When HfZrZn [P63/mmc] is calculated with DFT (r2SCAN), the energy of formation is -0.10 eV/atom.
When Ba3Ta2O8 [R-3m, rhombohedral] is calculated with DFT (PBEsol), the elastic constant C44 is 19.91 GPa, the highest zone-centre vibration of the computed cell is 868.0 cm⁻¹, the Poisson's ratio (Hill average) is 0.348, the longitudinal speed of sound in a polycrystal is 4.023 km/s, the transverse speed of sound in a polycrystal is 1.944 km/s and the elastic Debye temperature is 252.7 K.
When YRh3P [I4mm, tetragonal] is calculated with DFT (PBEsol), the resistivity times mean free path, ρλ (in the basal plane) is 17.60 10⁻¹⁶ Ω m², the resistivity times mean free path, ρλ (along c) is 17.38 10⁻¹⁶ Ω m², the Poisson's ratio (Hill average) is 0.357, the longitudinal speed of sound in a polycrystal is 5.481 km/s, the transverse speed of sound in a polycrystal is 2.585 km/s and the elastic Debye temperature is 343.6 K.
When Ba3VSe5 [I4/mcm, tetragonal] is calculated with DFT-LDA, the largest spin moment on one atom is 0.899 μB.
When Mg2Nb2O7 [C2/m, monoclinic] is calculated with DFT-LDA, the volume is 13.0 Å³/atom.
When SrCaMgPBi [Cmc21, orthorhombic] is calculated with DFT (PBEsol) (remark: doubtful), the static permittivity is 18.1.
When NbSnS2Se2 [P-3m1, trigonal] ((0001) in-plane biaxial strain of +1.2%) is calculated with rVV10, the volume is 23.4 Å³/atom.
We ran MACE-MPA-0 (machine-learned potential) on Pd2AuIn4 [C2/m, monoclinic] (under +4.5% shear between [010] and [001]) and found that its energy relative to the unstrained cell is 3.310 meV/atom and its shear stress is 1.045 GPa.
When Ba2CaS3 [Immm] (on the lattice of Ba2SrS3) is calculated with DFT (PBEsol) (remark: without LO-TO splitting), the top optical phonon is 214 cm-1.
We ran PET-OMat-S (machine-learned potential) on NiZrF6 [Fm-3m, cubic] ((001) in-plane biaxial strain of +0.75%) and found that its volume is 16.7 Å³/atom.
When BaSrSn2Se4 [P2/m, monoclinic] is calculated with rev-vdW-DF2, the volume is 30.6 Å³/atom.
When KAuH2 [R-3m] is calculated with PET-MAD-S 1.6 (machine-learned potential) (remark: doubtful: it relaxed to a cell whose proportions differ from the given one's by over 8%; without LO-TO splitting), the top optical phonon is 1982 cm-1.